Calculated properties

With HSE06 hybrid DFT, we obtain for an Al monovacancy complexed with S at the N position (V$_{\mathrm{Al}}$–S$_{\mathrm{N}}$) in wurtzite aluminium nitride (total magnetization (μB): 1 for q = -1, 0 for q = -2) a (−/2−) double acceptor level above the valence band of 2.47 eV and a (−/2−) double acceptor level below the conduction band of 3.12 eV.
Calculations on *Al(C$_{2}$H$_{5}$)F$_{2}$ → *Al(C$_{2}$H$_{5}$)F + *F on Ni$_{2}$Al$_{3}$(10$\bar{1}$1) (Al-terminated) with RPBE//rev-vdW-DF2 yield a reaction barrier measured from the adsorbed reactant of 0.44 eV and an apparent activation energy relative to the gas-phase reactant of -1.30 eV.
With r2SCAN meta-GGA, we obtain for a Zn atom (bonded to 4 O; 2.77 Å from the defect) at an O vacancy holding two H (charge 0; as two H on metals; the missing O was bonded to 4 Zn; nearest metals Zn at 1.8 Å, Zn at 2.1 Å, Zn at 2.4 Å, Zn at 2.8 Å and Ga at 3.4 Å) in amorphous oxide with a metal composition of In:Ga:Zn = 1:3:6 (remark: not checked against measurements; a learned potential made the glass; with the core hole its sign may differ) a Zn 1s BE shift (initial state only) vs. mean Zn BE of the defect-free film of 0.41 eV and an initial-state zinc 1s core-electron binding energy minus that of the same atom without the defect of 0.62 eV.
With ωB97X-D3(BJ), we obtain for the transition state of the gas-phase abstraction Rh(MeCp)(chd) + O → Rh(cyclo[C(CH2)CHCHCHCH])(chd) + OH (triplet path; chd: 1,3-cyclohexadiene) a magnitude of ν$_{imag}$ of 2268 cm^-1, a d(Rh–O) of the additional bond between the reactants of 1.90 Å, a MBO of the extra Rh–O bond between the two reactants of 0.91, a sum of Hirshfeld charges on the atoms of the first reactant of 0.32 e and a N$_{α}$ − N$_{β}$ on the first reactant fragment of 1.34.
Calculations on N_O + H near the interface of amorphous SiO$_{2}$ on amorphous InGaZnO$_{4}$ (depth in a-InGaZnO$_{4}$ = 6.5 Å, relative to interface 1) with HSE06 hybrid DFT (remark: one site in one model; the passivant doesn't stay bonded at the defect) yield an integrated spin density in charge state +2 of 0.00 μB.
With DD-r²SCAN, we obtain for Zn at the Y position (Zn$_{\mathrm{Y}}$) in cubic yttrium(III) oxide (space group Ia$\bar{3}$) (on Y bonded to 6 O at 2.28 Å on average, magnetization 1 μB per cell at charge 0 and 0 μB per cell at charge -1) (remark: the same atoms are lower as another defect; the host also self-traps holes; from an extrapolated curve; such barriers missed their lab check, and real ones can be far lower) a ΔE$_{b}$ for hole capture, q = -1 (classical, from potential energy curves along the configuration coordinate) of 0.11 eV.
With LDA on r²SCAN+rVV10 geometries, we obtain for a zero-bias junction of w-Al$_{0.67}$Sc$_{0.33}$N(0001) with Ti-terminated TiN(111) on both sides (8 cation planes thick, ordered alloy with zigzag chains of the rarer cation, rock-salt TiN strained to fit the film, abrupt single-domain model, polarized from bottom to top, with one N vacancy in the outermost layer at the top interface, one per 55 Å², neutral cell) (remark: not checked against measurements; the electrode is strained by up to 5.6%) an E$_{f}$(vacancy) (vs. N$_{2}$ at 0 K, uncorrected) of 3.33 eV.
With PBEsol on HSE06 geometries, we obtain for N on O's site next to Zn on In's site in bixbyite In2O3 (space group Ia-3) (charge +3, spin 1/2, on the In site with 6 O at a mean 2.19 Å, about C1 symmetry, nucleus: In with 6 O at 2.10 to 2.24 Å, 3.03 Å from the atom with the most spin) (remark: the isotropic part lacks core polarization) a ¹¹⁵In isotropic hyperfine constant of 165 MHz and a ¹¹⁵In anisotropic HF coupling A$_{aniso}$ (A∥ = A$_{iso}$ + 2A_aniso) of 7.74 MHz.
With HSE06 on r²SCAN geometries, we obtain for a Zn atom (neighbours O at 1.87, 2.00 and 2.03 Å; nearest metal Zn at 2.75 Å; 1.94 Å from the defect) with the most spin in its sphere at an O vacancy with one H 2.7 Å away (charge 0; as H on metal; the missing O was bonded to 1 In and 3 Zn; the metals nearest to the vacant site are Zn at 1.8 Å, Zn at 1.9 Å, Zn at 1.9 Å, In at 2.6 Å and In at 2.9 Å) in amorphous indium zinc oxide with an atomic In:Zn ratio of 1:2 (remark: a learned potential made the glass; it may ionize in a larger cell; this form is never the stable one in HSE06) a N$_{s}$↑ − N$_{s}$↓ in the atom's PAW sphere of 0.070 electrons, a p-orbital spin population in the atom's PAW sphere of 0.063 electrons and a d-orbital spin population in the atom's PAW sphere of 0.002 electrons.
With binary-encounter-Bethe (BEB) theory on Hartree-Fock orbitals with an ωB97M-V threshold, we obtain for gaseous PO(OMe)2 (name: dimethoxooxophosphorus) (remark: this method missed its lab check) a peak total electron-impact ionisation cross-section of 11.9 Å².
With r²SCAN+rVV10, we obtain for polar orthorhombic (Pca21) Hf$_{0.25}$Zr$_{0.75}$O$_{2}$ with Ti on 3.12% of the cation sites (0 GPa, one Zr$_{24}$Hf$_{7}$TiO$_{64}$ quasirandom supercell, spatially uniform +P to −P switching, tetragonal pathway) an average relative displacement of anions and cations on polarization reversal of 0.569 Å and an effective charge of an anion over its travel of -1.97 e.
With r²SCAN molecular dynamics, we obtain for the recoil ejection of F from the surface of Si(111), with one H on each top Si atom, then modified (added HF: 1.7 per nm²) (kick along the outward normal to the F atom, which has 1 F-Si bond to the surface and lies 0.10 Å below the highest atom, 1.15 nm² cell at 0 K) (remark: this method missed its lab check on differences between elements' cohesive energies; may be off, as the trajectory didn't conserve energy well) a critical recoil energy for the F to be ejected as F$_{2}$(SiH) of 4.26 eV.